ZnCrN$_{2}$ [Pna2$_{1}$], evaluated at temperature T = 600 K / r²SCAN / lattice thermal conductivity (a) 13 W/(m K) / lattice thermal conductivity (b) 14 W/(m K) / lattice thermal conductivity (c) 13 W/(m K)
MgNiF$_{4}$ [I4$_{1}$md], evaluated at temperature T = 600 K / r2SCAN+U / lattice thermal conductivity 6.4 W/(m K) / isotopically pure lattice thermal conductivity 6.5 W/(m K) / lattice thermal conductivity in 100 nm grains 5.5 W/(m K) / lattice thermal diffusivity 1.8 mm²/s / isochoric heat capacity 3.57 MJ/(m³ K) / heat capacity weighted anharmonic linewidth percent of frequency 3.2
La$_{2}$Ni$_{2}$O$_{5}$ [P4$_{2}$/m], evaluated at temperature T = 300 K / r2SCAN+U / lattice thermal conductivity 10 W/(m K) / isotopically pure lattice thermal conductivity 10 W/(m K) / lattice thermal conductivity in 100 nm grains 5.9 W/(m K) / lattice thermal diffusivity 4.0 mm²/s / isochoric heat capacity 2.52 MJ/(m³ K) / heat capacity weighted anharmonic linewidth percent of frequency 1.0
PbFCl-type CaHCl [P4/nmm], evaluated at temperature T = 300 K / r²SCAN / lattice thermal conductivity (a) 6.3 W/(m K) / lattice thermal conductivity (b) 6.3 W/(m K) / lattice thermal conductivity (c) 3.5 W/(m K)